Calculated properties

r2SCAN+rVV10 run on Hf1 Te6 Ti1 Zr1 (Cm), two-dimensional crystal, 2 layers finished: work function = 4.99 eV
DFT (r2SCAN) run on Ge1 Sc1 (001) surface (Pnma), 8.1 Å film finished: work function = 3.84 eV
DFT (PBEsol) run on Y2FeIrGa4 (Amm2), (110) surface, 8.9 Å film (remark: not the ground state) finished: work function = 4.04 eV
DFT (r2SCAN) run on Co1 Cu3 Ni1, slab model of the (11-20) surface, about 7 Å thick, with Pt for the outermost Co finished: work function = 4.52 eV
BEEF-vdW run on Ag4Cu (C2/m), (001) surface, 11.4 Å film (remark: doubtful: the k-mesh, or the interpolation on it, may be too coarse) finished: work function = 4.38 eV
HSE03 run on Au3 Ni1 (110) surface (P4/mmm), 8.2 Å film finished: work function = 5.08 eV
HISS run on CoIn2 (Fddd), (100) surface, 3.9 Å film finished: work function = 4.22 eV
hybrid DFT (HSE06) run on FePt2Ni, (100) film, about 9 Å thick, with Mn for the outermost Fe finished: work function = 4.62 eV
hybrid DFT (HSE06) run on Ti3Pd4 (I4/mmm), (001) surface, 10.2 Å film finished: work function = 3.46 eV
HISS run on Ag5 Pt1, slab model of the (10-10) surface, about 13 Å thick ({11-20} on the underlying hexagonal axes), with Hg for the outermost Ag finished: work function = 4.11 eV
DFT (PBEsol) run on Sb1 Sc1 Se3, Ge substitutional on Sb in a sheet, 1 in 4 (remark: doubtful) finished: work function = 5.70 eV
DFT (LDA) run on Mg3YZn3 (P63/m), (0001) surface, 4.5 Å film finished: work function = 4.06 eV